First-principles data

B2GP-PLYP-D3(BJ)//ωB97X-D3(BJ) gives the gas-phase dissociative electron attachment e⁻ + Te(SiMe3)Cl → TeCl⁻ + SiMe3 (remark: not checked against measurements) a 0 K thermochemical threshold energy of 0.62 eV.
HSE06 (relaxed in HSE06) gives N on O's site in amorphous In-Ga-Zn oxide (In:Ga:Zn = 4:1:1) (at an O site originally bonded to In at 2.05 Å, In at 2.18 Å, In at 2.26 Å, In at 2.46 Å) (remark: a learned potential made the glass; not checked against measurements, and a related check on crystals missed; the RPA puts such levels lower in energy; one site in one model) a (+/-) thermodynamic transition level below the conduction band edge of 0.39 eV.
r2SCAN predicts that C_Si at the CoSi2(111) (Si-terminated)/TaN(0001) (WC-type, Ta-terminated) coincidence interface (solute on the most compressed Si site, one per 0.86 nm², 7:12 cell match, 10.9° rotation, TaN strain -2.2% and -2.2%) (remark: not checked against measurements; an idealized interface, with no sites tried inside the TaN) has a ΔE_seg from a substitutional site in bulk CoSi2 (negative = attractive) of -1.67 eV.
PBEsol ΔSCF on r2SCAN geometries predicts that the C–C complex (CO–CO) in sapphire (alumina) (charge +2, atom: C with 1 C at 1.25 Å and 2 Al at 2.06 to 2.19 Å, part of the defect) (remark: such values missed their lab check; less sure, as charge may have moved towards the hole) has a C 1s XPS chemical shift vs. C on the Al site (q = +1) of -5.20 eV.